Simulation summary

Within r2SCAN meta-GGA, Li3AsSe4 in P-43m is found to have a density ρ of 3.57 g/cm^3, an E_compound − E_competing phases of 71 meV per atom and a cohesive energy (E_coh) of 3.00 eV atom⁻¹.
Within r2SCAN meta-GGA, Cr4NiAs5 in C2 is found to have a maximum local magnetic moment of 2.88 Bohr magnetons, a saturation magnetization of 0.44 T, an abs((N_↑ − N_↓)/(N_↑ + N_↓)) at E_F of 13 % and an energy advantage of parallel spin alignment over the best alternative arrangement of -26.1 meV per magnetic atom.